DFT results

CuHg2ScSe4 [I-4, No. 82] by DFT (LDA) (remark: doubtful: it includes the strain energy of another functional's geometry) -> E_form -0.56 eV per atom
zinc-blende CdS [F-43m], +4.5% shear strain between [110] and [001] by PET-OMat-S (machine-learned potential) -> Tr(κL)/3 at 300 K 16.18 W/m-K, average lattice thermal conductivity of the isotopically pure crystal at 300 K 16.94 W/m-K; vs lab value: unstrained CdS (P63mc): thermal conductivity 0.16 W/(cm K) (283 K)
BiSb3P4S4 [P1, No. 1] by DFT (LDA) -> theoretical minimum direct band gap 0.451 eV
potassium lutetium sulfide [R-3m, No. 166] by DFT (LDA) -> E_form -2.01 eV per atom
TiV2Mo [Fm-3m, No. 225], using the TiNb2Mo cell parameters by DFT (LDA) -> DOS within ~0.2 eV of EF 2.003 states/eV per atom, average vF 3.188 10⁵ m/s, maximum spin magnetic moment on a single atom 0.000 μB
Be3CdZn3S7 [R3m, No. 160] by hybrid DFT (HSE06) -> theoretical minimum direct band gap 2.994 eV
MoSnSSe3 [P3m1, No. 156] by hybrid DFT (HSE06) (remark: doubtful: it includes the strain energy of another functional's geometry) -> E_form -0.25 eV per atom
WTlOI4 [C2/m, No. 12] by rVV10 -> E_form -0.99 eV per atom
Ba2CN2Cl2 [C2/m, No. 12] by DFT (PBEsol) -> theoretical bandgap energy 4.03 eV
Sr3CuAg2As3 [R32, No. 155], -3% (10-10) biaxial strain, out-of-plane dimension fixed by PET-OMAD-S (machine-learned potential) -> strain energy 18.62 meV atom⁻¹, half-trace of the in-plane stress tensor (compression negative) -4.478 GPa
GeSi5C2 [Pmm2], +2.4% uniaxial strain along [100] by hybrid DFT (HSE06) -> volume per atom 15.0 Å3/atom
TiMo7 [P4/mmm, No. 123], -3% (001) biaxial strain, out-of-plane dimension fixed by DFT (LDA) -> theoretical bandgap energy 0.00 eV
K2SrSiO4 [I-42m, No. 121] by DFT (PBEsol) -> elastic constant C11 109.7 GPa, elastic constant C12 3.03 GPa, elastic constant C13 22.89 GPa, elastic constant C33 156.8 GPa, elastic constant C44 6.47 GPa
PtAl4Ge [P4/mmm, No. 123] by hybrid DFT (HSE06) -> volume per atom 17.8 Å3/atom
V5Mo [P-3m1], +1.2% biaxial strain in the (0001) plane by DFT (r2SCAN) (remark: doubtful) -> strain energy 1.571 meV atom⁻¹
Mg2Zn2Se3Te [C2, No. 5] by PBE0 -> volume per atom 26.2 Å3/atom
Ta4ZrNbC2N4 [Cm, No. 8] by MACE-MPA-0 (machine-learned potential) -> volume per atom 12.0 Å3/atom
CdZn2SeTe2 [P3m1, No. 156] by DFT (r2SCAN) -> ρ_calc 5.568 g/cm³, mean distance to the closest neighbouring atom 2.619 angstrom, unit-cell parameter a 4.314 angstrom, cell length c 10.68 angstrom, average distance from the Cd site to its 4 nearest neighbors 2.736 angstrom
CaCo2GeP [I4mm, No. 107] by DFT (r2SCAN) -> basal-plane resistivity due to electron-phonon scattering at 300 K 22.64 μΩ·cm, ρph(300 K) along c 15.84 μΩ·cm, λ 0.218, electron mean free path (EMFP) at 300 K 8.123 nm
Ti3Cu2 [I4/mmm] by DFT (r2SCAN) (remark: doubtful) -> electron-phonon resistivity at 300 K 147.5 μΩ·cm
Zn5AuCu2 [I4/mmm] by DFT (PBEsol) -> volume per atom 13.5 Å3/atom
Sr2GeS4 [P21/m, No. 11] by hybrid DFT (HSE06) -> theoretical bandgap energy 3.48 eV
Nb2Se [P4/nmm, No. 129] by r2SCAN+D3(BJ) -> unit-cell parameter a 3.379 angstrom, cell length c 9.883 angstrom, ρ_calc 7.795 g/cm³, mean distance to the closest neighbouring atom 2.712 angstrom, average bond length from Se to its 5 closest atoms 2.689 angstrom
K2CdF6 [Fm-3m, No. 225], using the Rb2CdF6 cell parameters by DFT (r2SCAN) -> frequency of the lowest Γ-point optical mode (negative values denote imaginary frequencies) -40.27 cm⁻¹